Q: What does WC give for a 2D sheet of TiPtSeS₂Te (remark: doubtful)?
A: The electronic DOS in a window of about ±0.4 eV centered on the Fermi energy is 0.244 states/eV per atom.

Q: What does revPBE give for Si₃CGe₂ in I-4m2?
A: The electronic DOS in a window of about ±0.4 eV centered on the Fermi energy is 0.115 states/eV per atom.

Q: What does r²SCAN give for γ-CuTi-type ZrAg?
A: The electronic DOS in a window of about ±0.4 eV centered on the Fermi energy is 0.523 states/eV per atom.

Q: What does r2SCAN+SOC give for a V_Si⁰ center (next to 2 Ge, 3 Si and 5 W) in W₂MoGe₂Si₄ in Cm (cell size N_atoms = 27)?
A: The electronic DOS in a window of about ±0.4 eV centered on the Fermi energy is 0.328 states/eV per atom.